Calculated properties

- Sc$_{4}$Sb$_{2}$BiP (P-3m1): DFT (LDA) theoretical bandgap energy 0.00 eV
- SrLaAgSe$_{3}$ (C2/m), -0.75% equibiaxial strain in (010): hybrid DFT (HSE06) theoretical bandgap energy 1.75 eV
- AgAu$_{3}$Ga$_{4}$O$_{8}$ (R-3m), lattice parameters set to AgAu$_{3}$In$_{4}$O$_{8}$ values: GW (G₀W₀@r2SCAN) theoretical bandgap energy 0.97 eV
- Ti2NbNi3Cu3Al3 (Imm2), at 5 GPa: DFT (r2SCAN) theoretical bandgap energy 0.00 eV
- gallium(III) arsenide (P6$_{3}$/mmc), lattice parameters set to AlAs values: hybrid DFT (HSE06) theoretical bandgap energy 0.00 eV [experiment: unstrained GaAs (phase not stated): band gap 1.42 eV (298 K, direct, intrinsic)]
- WMoIrRh (Pmmm): DFT (LDA) theoretical bandgap energy 0.00 eV
- TiPtSe$_{3}$Te (Cm), pressurized to 1.5 GPa: PBEsol+DMFT theoretical bandgap energy 0.00 eV
- WPt$_{7}$ (Fm-3m): hybrid DFT (HSE06) theoretical bandgap energy 0.00 eV